DFT results

Q: What does HSE06-D3//r2SCAN+rVV10 give for (3-dimethylaminopropyl)dimethylindium adsorbed on bare amorphous InGaZnO4 (coverage 0.86 per nm², reacted: split into InC6H15N (on O) and CH3 (on In), 1 In-C bond opened) (remark: not checked against measurements; one small patch, and a learned potential made the glass; other products may be lower)?
A: The reactive adsorption energy relative to the gas-phase molecule (negative = exothermic) is -2.67 eV.

Task: estimate the r2SCAN+rVV10 result for HCHO adsorbed on α-cristobalite SiO2(101) with 4.9 single silanols per nm² (coverage 0.61 per nm², reacted: CH3O2 (with OH from the surface, on Si)) (remark: this method missed its lab check; other products may be lower).
Answer: reactive adsorption energy relative to the gas-phase molecule (negative = exothermic) -1.06 eV

Q: What does rev-vdW-DF2 give for Mo(110) with adsorbed H2 and no other surface species or termination layer (coverage 0.89 per nm², reacted: split into 2 × H (on Mo), 1 H-H bond opened) (remark: the same calculation in r2SCAN+rVV10 missed its lab check; other products may be lower)?
A: The reactive adsorption energy relative to the gas-phase molecule (negative = exothermic) is -1.22 eV.

Q: What does RPBE-D3//r2SCAN+rVV10 give for SiCl4/fluorinated β-Ga2O3(010) (F_t 2.9 nm⁻², F_br 8.7 nm⁻²) (coverage 0.73 per nm², reacted: split into SiCl3 (on F) and Cl (on Ga), 1 Si-Cl bond opened) (remark: not checked against measurements; the surface is metastable, as it has a lower form; other products may be lower)?
A: The reactive adsorption energy relative to the gas-phase molecule (negative = exothermic) is -1.02 eV.

Task: estimate the RPBE result for HF on clean TiN(100) (coverage 0.86 per nm², reacted: split into F (on Ti) and H (on Ti), 1 F-H bond opened) (remark: the same calculation in r2SCAN+rVV10 missed its lab check).
Answer: reactive adsorption energy relative to the gas-phase molecule (negative = exothermic) -1.05 eV

Q: What does ωB97M-V//r2SCAN+rVV10 give for acetic acid adsorbed on AlN(0001), with NH2 on three in four of the top Al atoms and NH3 on the rest (coverage 1.00 per nm², reacted: split into C2H3O2 (unbound) and H (on N), 1 O-H bond opened) (remark: not checked against measurements; the slab has an unscreened polarization field; other products may be lower)?
A: The reactive adsorption energy relative to the gas-phase molecule (negative = exothermic) is -0.76 eV.

Task: estimate the r2SCAN+rVV10 result for SiH3(NMe2) adsorbed on Si(100)-(2×1), with one F on each dimer atom (coverage 0.85 per nm², reacted: split into SiC2H8NF (with F from the surface, unbound) and H (on Si), 1 Si-H bond opened) (remark: not checked against measurements; other products may be lower).
Answer: reactive adsorption energy relative to the gas-phase molecule (negative = exothermic) -1.20 eV

Task: estimate the vdW-DF2 result for dicobalt hexacarbonyl tert-butylacetylene adsorbed on Ru(0001), with a quarter layer of O in hcp hollows (2×2) (coverage 0.57 per nm², reacted: split into Co2C12H9O6 (on O and Ru) and H (on Ru), 1 C-H bond opened) (remark: not checked against measurements; other products may be lower).
Answer: reactive adsorption energy relative to the gas-phase molecule (negative = exothermic) -0.66 eV

Q: What does rev-vdW-DF2 give for (3-aminopropyl)triethoxysilane adsorbed on bare RuO2(110) (coverage 0.85 per nm², reacted: split into SiC7H18NO2 (on O and Ru) and C2H5O (on Ru), 1 Si-O bond opened) (remark: the same calculation in r2SCAN+rVV10 missed its lab check; other products may be lower)?
A: The reactive adsorption energy relative to the gas-phase molecule (negative = exothermic) is -3.78 eV.

Q: What does rev-vdW-DF2 give for BiPh3 adsorbed on bare Cu(111) (coverage 0.67 per nm², reacted: split into BiC12H10 (on Cu) and C6H5 (on Cu), 1 Bi-C bond opened) (remark: the same calculation in r2SCAN+rVV10 missed its lab check; other products may be lower)?
A: The reactive adsorption energy relative to the gas-phase molecule (negative = exothermic) is -1.93 eV.

Task: estimate the r2SCAN+rVV10 result for HfCl4 adsorbed on W(110), with half a layer of O in threefold hollows (2×1) (coverage 0.88 per nm², reacted: split into HfCl3 (on O and W) and Cl (on W), 1 Hf-Cl bond opened) (remark: not checked against measurements; other products may be lower).
Answer: reactive adsorption energy relative to the gas-phase molecule (negative = exothermic) -2.46 eV

Task: estimate the rev-vdW-DF2//r2SCAN+rVV10 result for SiCl4 on clean GaAs(110) (coverage 0.74 per nm², reacted: split into SiCl3 (on As) and Cl (on Ga), 1 Si-Cl bond opened) (remark: the same calculation in r2SCAN+rVV10 missed its lab check; other products may be lower).
Answer: reactive adsorption energy relative to the gas-phase molecule (negative = exothermic) -1.07 eV

Task: estimate the ωB97M-V//r2SCAN+rVV10 result for CH2 adsorbed on the hydroxylated monoclinic HfO2 (-111) surface (2.3 terminal OH/nm² and 2.3 bridging OH/nm²) (coverage 0.76 per nm², reacted: CH3 (with H from the surface, on O)) (remark: not checked against measurements; other products may be lower).
Answer: reactive adsorption energy relative to the gas-phase molecule (negative = exothermic) -4.01 eV

Task: estimate the rev-vdW-DF2//r2SCAN+rVV10 result for SiH3(NMe2) adsorbed on chlorinated rutile TiO2(110), with 2.6 terminal Cl and 2.6 bridging Cl per nm² (coverage 0.87 per nm², reacted: split into SiC2H8N (on O) and H (on O), 1 Si-H bond opened) (remark: not checked against measurements; electrons probably enter the slab's conduction band, so it's sensitive to the cell and method; depends on the slab's thickness; other products may be lower).
Answer: reactive adsorption energy relative to the gas-phase molecule (negative = exothermic) -1.52 eV

Task: estimate the HSE06-D3//r2SCAN+rVV10 result for TMCS adsorbed on a bare Cu2O(111) surface (coverage 0.81 per nm², reacted: split into SiC3H9 (on Cu and O) and Cl (on Cu), 1 Si-Cl bond opened) (remark: not checked against measurements; other products may be lower).
Answer: reactive adsorption energy relative to the gas-phase molecule (negative = exothermic) -2.40 eV

Q: What does ωB97M-V//r2SCAN+rVV10 give for HBr adsorbed on amorphous Al2O3 with 7.2 OH per nm² (coverage 0.90 per nm², reacted: split into Br (unbound) and H (on O), 1 Br-H bond opened) (remark: not checked against measurements; one small patch, and a learned potential made the glass; the surface is metastable, as it has a lower form; other products may be lower)?
A: The reactive adsorption energy relative to the gas-phase molecule (negative = exothermic) is -1.44 eV.

Q: What does RPBE-D3//r2SCAN+rVV10 give for SiMe3Cl adsorbed on bare wurtzite ZnO(10-10) (coverage 0.75 per nm², reacted: split into SiC3H9 (on O) and Cl (on Zn), 1 Si-Cl bond opened) (remark: not checked against measurements; other products may be lower)?
A: The reactive adsorption energy relative to the gas-phase molecule (negative = exothermic) is -2.24 eV.

Q: What does vdW-DF2 give for HexSH adsorbed on bare Co(0001) (coverage 0.68 per nm², reacted: split into C6H13S (on Co) and H (on Co), 1 S-H bond opened) (remark: the same calculation in r2SCAN+rVV10 missed its lab check; other products may be lower)?
A: The reactive adsorption energy relative to the gas-phase molecule (negative = exothermic) is -1.57 eV.

Task: estimate the ωB97M-V//r2SCAN+rVV10 result for MeSO3H adsorbed on β-Si3N4(0001) with 6.0 NH2 and 6.0 NH per nm² (coverage 0.67 per nm², reacted: split into CH3SO3 (unbound) and H (on N), 1 O-H bond opened) (remark: not checked against measurements; other products may be lower).
Answer: reactive adsorption energy relative to the gas-phase molecule (negative = exothermic) -1.53 eV

Q: What does RPBE-D3//r2SCAN+rVV10 give for XeF2 adsorbed on bare Ge(100), with buckled dimers (p(2×2)) (coverage 0.78 per nm², reacted: split into Xe (unbound) and 2 × F (on Ge), 2 Xe-F bonds opened) (remark: the same calculation in r2SCAN+rVV10 missed its lab check)?
A: The reactive adsorption energy relative to the gas-phase molecule (negative = exothermic) is -5.54 eV.

Task: estimate the r2SCAN+rVV10 result for MoO2Cl2 on the Si0.5Ge0.5(100) surface bearing OH on Si and H on Ge of every dimer in the alternate-side configuration (coverage 0.82 per nm², reacted: split into MoOCl2 (on Ge and H) and O (on Ge and Si), 1 Mo-O bond opened) (remark: not checked against measurements; one random arrangement of the alloy; other products may be lower).
Answer: reactive adsorption energy relative to the gas-phase molecule (negative = exothermic) -1.19 eV

Task: estimate the r2SCAN+rVV10 result for SiMeCl3 adsorbed on bare Ir(111) (coverage 0.98 per nm², reacted: split into SiCH3Cl2 (on Ir) and Cl (on Ir), 1 Si-Cl bond opened) (remark: this method missed its lab check; other products may be lower).
Answer: reactive adsorption energy relative to the gas-phase molecule (negative = exothermic) -1.98 eV

Q: What does r2SCAN+rVV10 give for SiH3(NMe2) adsorbed on bare Ta(110) (coverage 0.81 per nm², reacted: split into SiC2H6N (on Ta) and 3 × H (on Ta), 2 Si-H and 1 C-H bonds opened) (remark: this method missed its lab check; other products may be lower)?
A: The reactive adsorption energy relative to the gas-phase molecule (negative = exothermic) is -5.61 eV.

Task: estimate the rev-vdW-DF2 result for MoF6 on the bare Ta-terminated θ-TaN(0001) surface (coverage 1.12 per nm², reacted: split into MoF4 (on Ta) and 2 × F (on Ta), 2 Mo-F bonds opened) (remark: the same calculation in r2SCAN+rVV10 missed its lab check; the surface is metastable, as it has a lower form; other products may be lower).
Answer: reactive adsorption energy relative to the gas-phase molecule (negative = exothermic) -6.41 eV